1. BaP2Pd2 (Cmme), Co(Pd) center (4-fold site), 1/12 substitution: HSE06 hybrid DFT (remark: doubtful: the cells may differ in a second way, such as a distortion that only some of them made, so their differences needn't come from the stated change) substitution energy E_sub 0.7 eV
2. Ag3BrSe3Te (R3m), N(Se) center, 1/12 substitution: vdW-DF-C09 (remark: doubtful: it includes the strain energy of another functional's geometry) substitution energy E_sub 1.8 eV
3. ordered Ba0.5Sr0.25Ca0.25Te (P2/m), Bi(Te) center (next to 3 Ba, 2 Ca and 1 Sr), 1/16 substitution: r2SCAN meta-GGA substitution energy E_sub 2.8 eV
4. ordered Mg0.2Hg0.6Zn0.2Te (Cm), Se(Te) center (site 3 of 5), 1/15 substitution: HSE06 hybrid DFT (remark: doubtful: it includes the strain energy of another functional's geometry) substitution energy E_sub 0.0 eV
5. ordered In0.6Ga0.4As0.6Sb0.4 (F222), Fe(Ga) center, 1/6 substitution: r2SCAN meta-GGA substitution energy E_sub 1.5 eV
6. Sc5Se4 (I4/m), Br substituting for Se, 1 in 12: r²SCAN+SOC (remark: doubtful: it includes the strain energy of another functional's geometry) substitution energy E_sub 1.5 eV
7. MoI3 (Pmmn), Te substituting for I (site 2 of 4), 1 in 24: HSE06 hybrid DFT (remark: doubtful: it includes the strain energy of another functional's geometry) substitution energy E_sub 1.2 eV
8. NiRuSi (P3m1), Co(Ni) center (next to 3 Ni, 6 Ru and 5 Si), 1/12 substitution: r²SCAN+rVV10 (remark: doubtful: it includes the strain energy of another functional's geometry) substitution energy E_sub 0.2 eV
9. Hf5Ti2C7 (P-1), B substituting for C (site 2 of 4), 1 in 14: r2SCAN meta-GGA substitution energy E_sub 1.5 eV
10. AlGa5NP5 (Pm), In(Ga) center (site 4 of 5), 1/10 substitution: r²SCAN+D3(BJ)-ATM substitution energy E_sub 0.6 eV
11. N6TiZr5 (C2/m), Hf(Zr) center (site 1 of 3), 1/15 substitution: HSE06 hybrid DFT (remark: doubtful: it includes the strain energy of another functional's geometry) substitution energy E_sub 0.1 eV
12. ScNi4Cd (F-43m), Co substituting for Ni, 1 in 16: PET-OMat-S (machine-learned potential) substitution energy E_sub 0.4 eV